{"compound": "Co3NiSi8", "space_group": "Cmmm", "method": "PBE", "DOS near E_F (about ±0.4 eV) [states/eV per atom]": 0.259}
{"compound": "B2O3", "space_group": "R-3c", "method": "SCAN", "remark": "doubtful: it includes the strain energy of another functional's geometry", "heat of formation [eV atom⁻¹]": -2.6, "lab value": "B2O3 (hexagonal, P3121): formation enthalpy -1273.5 kJ/mol (298 K)"}